Calculations on Sn4PbSeTe4 in I4mm, no. 107 with r2SCANh (remark: doubtful) yield a calculated band gap of 0.53 eV.

With LDA, we obtain for Ga2NiRh3 in Cmmm, no. 65 a calculated band gap of 0.00 eV.

Calculations on In2AgLiTe4 in I-4, no. 82 with HSE06 yield a calculated band gap of 1.64 eV.

Calculations on α-Bi2SeO5 in Aem2 (-0.8% uniaxial strain along [001]) with PBEsol+D3(BJ) yield a calculated band gap of 2.89 eV.